First-principles data

Within r2SCAN+U, orthorhombic lithium iron vanadium oxide LiFeVO4 (Pnma) is found to have a maximum local magnetic moment of 3.42 μ_B, a magnetisation μ0M of 0.00 T and an energy by which FM order is favored over the best competing order of -26 meV per magnetic atom.
orthorhombic iron nickel arsenide FeNiAs2 (Pmma) was studied in r²SCAN, where its maximum local magnetic moment equals 2.38 μ_B, its magnetisation μ0M equals 0.00 T, its absolute spin polarisation at the Fermi level equals 0.00 % and its energy by which FM order is favored over the best competing order equals -24 meV per magnetic atom.
Within r²SCAN, tetragonal cobalt zinc silicide Co2ZnSi (P4/mmm) is found to have a maximum local magnetic moment of 0.63 μ_B, a magnetisation μ0M of 0.00 T, an absolute spin polarisation at the Fermi level of 0.00 % and an energy by which FM order is favored over the best competing order of -13 meV per magnetic atom.
Within r2SCAN+U+rVV10, rhombohedral MgFe2O4 (magnesium ferrite) (R-3m) is found to have a maximum local magnetic moment of 3.67 μ_B, a magnetisation μ0M of 0.00 T and an energy by which FM order is favored over the best competing order of -174.6 meV per magnetic atom. In the lab, MgFe2O4 (Fd-3m) shows a saturation magnetisation of 0.14 T (298 K). In the lab, MgFe2O4 (spinel, Fd-3m) shows an ordered moment of 2.48 μB (for Fe, Fe3+ on octahedral B site, 14 mol% Mg on A sites, neutron diffraction).